Task: estimate the PET-OMat-S (machine-learned potential) result for monoclinic Pb5SeTe4 (No. 12).
Answer: enthalpy of formation -0.44 eV/atom

Q: What does PET-OMAD-S (machine-learned potential) give for GaSbNP (P3m1)?
A: The enthalpy of formation is 0.12 eV/atom.

Task: estimate the SevenNet-l3i5 (machine-learned potential) result for cubic PtOs4Hf (No. 216).
Answer: enthalpy of formation -0.05 eV/atom

Task: estimate the DFT-HSE06 result for Mg2HgO3 (P42/mmc).
Answer: enthalpy of formation -1.75 eV/atom

Task: estimate the PET-MAD-S 1.6 (machine-learned potential) result for cubic SnPtNb6 (No. 200).
Answer: enthalpy of formation -0.32 eV/atom

Q: What does DFT-r2SCAN give for cubic Y3MgO (No. 221)?
A: The enthalpy of formation is -1.33 eV/atom.

Task: estimate the rev-vdW-DF2 result for KRhSe2 (R3m).
Answer: enthalpy of formation -0.68 eV/atom

Task: estimate the DFT-PBEsol result for cubic AgPd2Sb (No. 225).
Answer: enthalpy of formation -0.31 eV/atom

Q: What does DFT-HSE06 give for monoclinic Cu2FeCd3O6 (No. 12) (remark: doubtful)?
A: The enthalpy of formation is -0.84 eV/atom.

Q: What does DFT (LDA) give for trigonal Zn2CaO3 (No. 157) (remark: doubtful: it includes the strain energy of another functional's geometry)?
A: The enthalpy of formation is -2.18 eV/atom.

Task: estimate the r2SCAN+D3(BJ) result for orthorhombic Tl4O4ClFI2 (No. 42).
Answer: enthalpy of formation -0.87 eV/atom

Q: What does DFT-HSE06 give for rhombohedral SrAg4P2 (No. 166)?
A: The enthalpy of formation is -0.32 eV/atom.

Task: estimate the DFT-r2SCAN result for orthorhombic CdZn2O3 (No. 71).
Answer: enthalpy of formation -0.87 eV/atom

Task: estimate the DFT (LDA) result for TiAg2In (P2/m) (remark: doubtful: it includes the strain energy of another functional's geometry).
Answer: enthalpy of formation -0.01 eV/atom

Q: What does PBEsol+D3(BJ) give for monoclinic MgCaSrTe3 (No. 15)?
A: The enthalpy of formation is -1.46 eV/atom.

Task: estimate the DFT-r2SCAN result for tetragonal InK4IBr4 (No. 87).
Answer: enthalpy of formation -1.77 eV/atom

Q: What does r2SCAN+D3(BJ)-ATM give for rhombohedral Pt3MgSe8 (No. 166)?
A: The enthalpy of formation is -0.45 eV/atom.

Task: estimate the SOGGA11 result for tetragonal Be2SrP2 (No. 139).
Answer: enthalpy of formation -0.91 eV/atom

Q: What does DFT-HSE06 give for FeCo2Ni5 (P2/m)?
A: The enthalpy of formation is -0.16 eV/atom.

Task: estimate the DFT-r2SCAN result for hexagonal SnLu4C2As (No. 187).
Answer: enthalpy of formation -0.88 eV/atom

Task: estimate the mBEEF result for cubic MoV (No. 221).
Answer: enthalpy of formation -0.16 eV/atom

In the lab, Ge3N4 (phase not stated) shows a formation enthalpy of -63 kJ/mol.
Q: What does DFT-r2SCAN give for gamma-Ge3N4 (No. 227) (remark: doubtful)?
A: The enthalpy of formation is -0.06 eV/atom.

Task: estimate the r2SCAN+SOC result for rhombohedral MoB3 (No. 166).
Answer: enthalpy of formation -0.33 eV/atom

Q: What does DFT (LDA) give for trigonal Mg2CaP2 (No. 164) (remark: doubtful: it includes the strain energy of another functional's geometry)?
A: The enthalpy of formation is -1.01 eV/atom.